DFT results

crystal	system	method	remark	²⁹Si a_iso [MHz]	axial spin-dipolar term b of the ²⁹Si A-tensor (A∥ = a_iso + 2b) [MHz]
zinc blende Si0.5Ge0.5	vanadium substituting for Si, an ordered alloy, charge -1, spin 1, about Td symmetry, nucleus: Si with 4 Ge at 2.39 to 2.41 Å, 3.94 Å from the atom with the most spin, mean of 12 alike	r2SCAN on HSE06 geometries	the isotropic part lacks core polarization	-12.2	-0.33